DFT results

Formula & Symmetry & System & Theory & Remark & Result \\
\hline
cubic K2HfTaO6 & Fm-3m, cubic & - & AM05 & - & average DOS within approximately ±0.4 eV of the Fermi level 0.482 states/eV per atom \\
cubic Co7Al & Fm-3m, cubic & iridium atom occupying a cobalt lattice site (next to 12 Co), substitution level 1/28 & PBEsol & - & average DOS within approximately ±0.4 eV of the Fermi level 1.392 states/eV per atom; degree of spin polarisation around EF -43.22 %; net μ_spin per cell 35.52 μB; largest atomic spin magnetic moment 1.509 μB \\
Y2Co12P7 & P-6 & Ta substituting for Y (15-fold site), 1 in 4 & r2SCAN & - & average DOS within approximately ±0.4 eV of the Fermi level 0.425 states/eV per atom; degree of spin polarisation around EF 13.05 %; largest atomic spin magnetic moment 1.501 μB \\
orthorhombic La2Pt3As & Fmmm, orthorhombic & zinc atom occupying an arsenic lattice site, substitution level 1/6 & r2SCAN & - & average DOS within approximately ±0.4 eV of the Fermi level 0.478 states/eV per atom \\
Hf2TiS2Se4 & P-3m1 & V substituting for Hf, 1 in 8 & MS-B86bl & - & average DOS within approximately ±0.4 eV of the Fermi level 0.272 states/eV per atom; degree of spin polarisation around EF 26.34 %; net μ_spin per cell 1.252 μB; largest atomic spin magnetic moment 1.457 μB \\
trigonal Al5BN3As3 & P3m1, trigonal & tellurium atom occupying an arsenic lattice site (site 3 of 3), substitution level 1/12 & r2SCAN & - & average DOS within approximately ±0.4 eV of the Fermi level 0.107 states/eV per atom \\
tetragonal W3Mo4 & I4/mmm, tetragonal & neutral vacancy on the molybdenum sublattice (site 2 of 2), simulation box of 35 atoms & SCAN & - & average DOS within approximately ±0.4 eV of the Fermi level 0.529 states/eV per atom \\
Heusler Co2MnGa & Fm-3m, cubic & hafnium atom occupying a manganese lattice site, 12.5% Hf doping & r2SCAN & - & average DOS within approximately ±0.4 eV of the Fermi level 0.739 states/eV per atom; degree of spin polarisation around EF 10.16 %; net μ_spin per cell 31.7 μB; largest atomic spin magnetic moment 3.096 μB \\
rutile WO2 & P42/mnm & S substituting for O, 12.5% S & r2SCAN & doubtful: the cells may differ in a second way, such as a distortion that only some of them made, so their differences needn't come from the stated change & average DOS within approximately ±0.4 eV of the Fermi level 0.301 states/eV per atom \\
monoclinic PtTeSe4 & C2/m, monoclinic & arsenic atom occupying a selenium lattice site (2-fold site), substitution level 1/24 & rVV10 & - & average DOS within approximately ±0.4 eV of the Fermi level 0.377 states/eV per atom \\
orthorhombic LaCoPb2Si & Fmm2, orthorhombic & - & PBEsol & - & average DOS within approximately ±0.4 eV of the Fermi level 0.418 states/eV per atom; isotropic shear modulus μ (Hill approximation) 39.97 GPa; Hill-averaged Young's modulus 102.9 GPa; isotropic Poisson ratio (VRH) 0.287; longitudinal sound velocity vl (polycrystalline) 3.747 km/s; vt (polycrystal) 2.047 km/s \\
2H-NbS2 & P63/mmc & - & optPBE-vdW & - & average DOS within approximately ±0.4 eV of the Fermi level 0.724 states/eV per atom \\